Calculated properties

Formula & Symmetry & Method & Remark & Excess enthalpy over a mechanical mixture of C2/c Al$_{2}$Ge$_{2}$O$_{7}$ and C2/c Ga$_{2}$Ge$_{2}$O$_{7}$ [meV per atom] \\
\hline
AlGa3Ge4O14 & P1 & TPSS & doubtful: it includes the strain energy of another functional's geometry & 1.045 \\
Al$_{3}$GaGe$_{4}$O$_{14}$ & P1 & hybrid DFT (HSE06) & doubtful: it includes the strain energy of another functional's geometry & 1.465 \\